Simulation summary

## PdPtAuIn in Pmmm
r2SCAN meta-GGA results
electric field gradient Vzz at Pt: -15.8 ×10²¹ V/m²
platinum electric field gradient (EFG) asymmetry parameter: 0.22

## C15b YMgNi4
r2SCAN meta-GGA results
mean Ni spin moment together with the spin it induces in its surroundings: 0.13 μ_B

## YAu3 in P6_3/mmc, No. 194, 197Au Mössbauer parameters
r2SCAN meta-GGA results
Au quadrupole splitting: -0.99 mm/s
electric field gradient Vzz at Au: -8.88 ×10²¹ V/m²
gold electric field gradient (EFG) asymmetry parameter: 0.53

## Sr3Np2PuN6 in C2/m, No. 12
HSE06 hybrid DFT results
calculated smallest valence-to-conduction band separation at the same k-point: 0.76 eV